DFT results

surface reaction HCl(a) → Cl(a) + H(a) over Al-terminated Al<sub>3</sub>Ta(110) precovered by Cl at 8.6 per nm², 1.4 nm² cell by RPBE//rev-vdW-DF2 (remark: the surface itself rearranges; the layer has a lower arrangement that the search missed; may include a further rebuilding of the surface) → reaction barrier measured from the adsorbed reactant 1.21 eV
elementary step COOH* → CO* + OH* on Ti<sub>5</sub>Si<sub>3</sub>(0001) with mixed Si/Ti termination by harmonic transition-state theory on r²SCAN+rVV10//rev-vdW-DF2 (remark: the same calculation in rev-vdW-DF2 missed its lab check on barriers; run without spin, with rev-vdW-DF2's change with spin added; the program warned about an electronic state) → log10 of the rate constant of the forward reaction in s⁻¹ at 200 °C 12.1, log10 of the rate constant of the forward reaction in s⁻¹ at 300 °C 12.2, log10 of the rate constant of the forward reaction in s⁻¹ at 400 °C 12.3, log10 of the reverse rate coefficient in s⁻¹ per surface site at 300 °C, for unit coverages of the reacting species -8.7
zinc blende gallium antimonide, Ti-on-Ga substitution, in its lowest form at each charge by HSE (remark: not checked against measurements) → (0/−1) charge transition level above the VBM 0.49 eV, pressure coefficient of ε(0/-1) − E<sub>V</sub> 10 meV/GPa, pressure coefficient of E<sub>C</sub> − ε(0/-1) 143 meV/GPa
polar orthorhombic (Pca21) HfO2 with Sc on 3.12% of the cation sites and V on 3.12% of the cation sites, stress-free, one quasi-random Hf30ScVO64 cell by HSE (remark: not checked against measurements) → a-axis length 5.265 Å, cell parameter b 5.024 Å, c-axis lattice constant 5.058 Å
encounter complex in the gas-phase protolytic reaction of Ru(CH<sub>3</sub>O)F<sub>4</sub> with CH<sub>3</sub>OH yielding Ru(CH<sub>3</sub>O)<sub>2</sub>F<sub>3</sub> and HF, quartet by ωB97M-V//ωB97X-D3(BJ) (remark: not checked against measurements) → enthalpy at 298 K with respect to the infinitely separated reactants -132.1 kJ/mol
XeF<sub>2</sub> adsorbed on monolayer WS<sub>2</sub> (freestanding), coverage 0.72 per nm², intact by r²SCAN+rVV10 → Q<sub>Bader</sub>(adsorbate), net -0.02 e, change in vacuum level on adsorption 0.00 eV
fluorinated monoclinic ZrO2(-111), with 18.0 F per nm², reaction Zr(N2H4)* + 4 F* → Zr vacancy + ZrF4(N2H4)(g) at a top Zr atom (originally bonded to 6 F; already out on the surface, 6.4 Å from its lattice site), in a rebuilt form of the surface, 1.33 nm² cell by HSE06-D3(BJ)//r²SCAN+rVV10 (remark: not checked against measurements; a state may be metastable; includes a rearrangement of the surface; the surface has many rebuilt forms, and lower ones may exist; the surface is metastable, as it has a lower form) → desorption energy of the volatile etch product 2.74 eV
(0001)-oriented wurtzite Al<sub>0.67</sub>Sc<sub>0.33</sub>N between shorted (110)-oriented molybdenum electrodes, 8 cation planes thick, ordered alloy with zigzag chains of the rarer cation, bcc Mo strained to fit the film, single domain, with Si in place of all the outermost cations at its top interface, polarized toward the top interface, planes counted from the interface that the polarization points away from by r²SCAN+rVV10 (remark: not checked against measurements) → LDOS at E<sub>F</sub> (cation plane 7) 0.0064 per eV per cation, LDOS at E<sub>F</sub> (cation plane 8) 0.051 per eV per cation